Task: estimate the EAM (force field) result for L10 NiCu in P4/mmm.
Answer: wavenumber of the lowest-lying optical phonon at the Brillouin zone centre (negative if imaginary) 184.3 cm-1

Task: estimate the r²SCANh result for trigonal ordered HgSe0.5Te0.5 in P3m1 (on the lattice of Cd2SeTe) (remark: doubtful: the k-mesh, or the interpolation on it, may be too coarse).
Answer: calculated VBM–CBM gap 0.24 eV

Task: estimate the MACE-MPA-0 (machine-learned potential) result for MgMn3V4O12 in Im-3.
Answer: wavenumber of the lowest-lying optical phonon at the Brillouin zone centre (negative if imaginary) -242.9 cm-1

Task: estimate the DFT-r2SCAN result for tetragonal Cd2Se3Zn in I-4m2 (+1% biaxial strain in the (001) plane).
Answer: lattice parameter along the a axis 4.251 Å, lattice parameter c 17.86 Å, crystal density 5.423 g cm⁻³, mean NN distance 2.570 Å, minimum first-shell coordination distance d_min of Se 2.492 Å and longest Se–X distance (X = first-shell neighbor) 2.651 Å